First-principles data

oxidative attack of H₂O₂ on the Si–Si bond of Si(SiH₃)₂(OH)–SiH₃ (a cluster representing silicon) in water, 1 further explicit water, etchant at 1 mol/L, multistep oxidation | r²SCAN-D4/SMD//B3LYP-D4 (remark: this method missed its lab check) | Gibbs energy change ΔG for forming the prereaction complex from the separated reactants at 25 °C 24.7 kJ mol⁻¹ | Gibbs energy change at 25 °C on going from the separated reactants to transition state 1 (Si-O formation accompanied by 2 H transfers) 101.6 kJ mol⁻¹ | ΔG of the adduct intermediate with respect to the separate reactants at 25 °C 88.8 kJ mol⁻¹ | TS2 free energy at 25 °C referenced to infinitely separated reactants (Si-O bond making, Si-Si and O-O bond breaking, 2 H transfers) 83.3 kJ mol⁻¹ | Gibbs free energy of the product complex relative to the separated reactants at 25 °C -490.6 kJ mol⁻¹